First-principles data

| Compound | Symmetry | Method | Remark | Energy of mixing from LaCuO2 and YCuO2 in the R-3m structure [meV/atom] |
|---|---|---|---|---|
| LaYCu2O4 (lanthanum yttrium copper oxide) | P2/m, #10 | rSCAN | doubtful: it includes the strain energy of another functional's geometry | 16.32 |